Computed values

Calculations on the gas-phase dissociation PCl2Br → PClBr + Cl with CCSD(T)//ωB97X-D3(BJ) (remark: not checked against measurements) yield a bond dissociation energy at 0 K of 3.19 eV.

Calculations on the dissociation of WHCl3 into WCl3 and H in the gas phase with B2GP-PLYP-D3(BJ)//ωB97X-D3(BJ) (remark: not checked against measurements) yield a bond dissociation energy at 0 K of 2.80 eV.

Calculations on the V(NH2) + NH2 dissociation channel of the isolated V(NH2)2 molecule with PBE0-D3(BJ)//ωB97X-D3(BJ) (remark: not checked against measurements) yield a bond dissociation energy at 0 K of 3.59 eV.

With B2GP-PLYP-D3(BJ)//ωB97X-D3(BJ), we obtain for the gas-phase dissociation GeCl2(OMe2) → GeCl2 + Me2O (remark: not checked against measurements) a bond dissociation energy at 0 K of 0.72 eV.

Calculations on the gas-phase dissociation AlH(SMe) → Al(SMe) + H with B2GP-PLYP-D3(BJ)//ωB97X-D3(BJ) (remark: not checked against measurements) yield a bond dissociation energy at 0 K of 1.77 eV.

With r2SCAN-D4//ωB97X-D3(BJ), we obtain for the gas-phase dissociation RhF2Cl → RhF2 + Cl (remark: not checked against measurements) a bond dissociation energy at 0 K of 2.56 eV.

With CCSD(T)//ωB97X-D3(BJ), we obtain for the gas-phase dissociation YEtCl2 → YCl2 + C2H5 (remark: not checked against measurements) a bond dissociation energy at 0 K of 2.82 eV.

Calculations on the gas-phase dissociation SiMe2(OH) → SiMe2 + OH with B2GP-PLYP-D3(BJ)//ωB97X-D3(BJ) (remark: not checked against measurements) yield a bond dissociation energy at 0 K of 4.35 eV.

Calculations on the gas-phase dissociation Rh(allyl)(CO)3 → Rh(CO)3 + allyl with B2GP-PLYP-D3(BJ)//ωB97X-D3(BJ) (remark: not checked against measurements) yield a bond dissociation energy at 0 K of 2.65 eV.

Calculations on the gas-phase dissociation SeH(SiMe3) → SeH + SiMe3 with ωB97M-V//ωB97X-D3(BJ) (remark: not checked against measurements) yield a bond dissociation energy at 0 K of 3.55 eV.

Calculations on the loss of one Ge atom from Ge(NH2) to give NH2 in the gas phase with B2GP-PLYP-D3(BJ)//ωB97X-D3(BJ) (remark: not checked against measurements; an atom's spin-orbit lowering may be too small) yield a bond dissociation energy at 0 K of 3.64 eV.

With B2GP-PLYP-D3(BJ)//ωB97X-D3(BJ), we obtain for the GaCl + NH3 dissociation channel of the isolated GaCl(NH3) molecule (remark: not checked against measurements) a bond dissociation energy at 0 K of 0.39 eV.